Computed values

crystal, space group, system, functional, remark, result
O2Rb5RhSe, #123, -, r2SCAN, doubtful, directional harmonic mean hole mass ⟨1/m_h*⟩⁻¹ 3.640 m0
CF3I3Si, #12, at a pressure of 4.5 GPa, r2SCAN+D3(BJ)+SOC, -, directional harmonic mean hole mass ⟨1/m_h*⟩⁻¹ 1.385 m0
TiSiC2, P63mc, -, GLLB-SC, -, directional harmonic mean hole mass ⟨1/m_h*⟩⁻¹ 1.910 m0
MgS, #156, -, mBJ, -, directional harmonic mean hole mass ⟨1/m_h*⟩⁻¹ 1.329 m0
Rb2SbScSe4, #10, -, TASK, doubtful, directional harmonic mean hole mass ⟨1/m_h*⟩⁻¹ 0.640 m0
C6Al2Cl10N2S4, P-1, at 0.5 GPa, GLLB-SC, doubtful, directional harmonic mean hole mass ⟨1/m_h*⟩⁻¹ 4.117 m0
Al2O7Ti2, #15, at a pressure of 6 GPa, PBEsol, doubtful, directional harmonic mean hole mass ⟨1/m_h*⟩⁻¹ 3.013 m0
C6H6N2O2Te, #2, -, AK13, -, directional harmonic mean hole mass ⟨1/m_h*⟩⁻¹ 3.150 m0
2H-ScCuO2, P63/mmc, -0.75% uniaxial strain along [0001], HLE17, doubtful, directional harmonic mean hole mass ⟨1/m_h*⟩⁻¹ 6.243 m0
LaF3, P63/mmc, -, r2SCAN, -, directional harmonic mean hole mass ⟨1/m_h*⟩⁻¹ 1.301 m0
Al6MoO12, #148, -, r2SCAN, doubtful, directional harmonic mean hole mass ⟨1/m_h*⟩⁻¹ 1.022 m0
AsITe, #5, -, r2SCAN+D3(BJ), -, directional harmonic mean hole mass ⟨1/m_h*⟩⁻¹ 0.594 m0; energy relative to the P21/m ordering 84.23 meV atom⁻¹